Calculated properties

1. hafnium(IV) oxide [Pca2_1, No. 29], O interstitial, charge +1, spin 1/2, about C1 symmetry, nucleus: Hf with 8 O at 2.04 to 2.30 Å, 2.19 Å from the atom with the most spin: DD-PBE0 on HSE06 geometries (remark: this charge is never the stable one; the electron may be partly the host's own; the isotropic part lacks core polarization) A_iso(¹⁷⁷Hf) -8.57 MHz, ¹⁷⁷Hf anisotropic hyperfine parameter b (A∥ = a + 2b) -0.30 MHz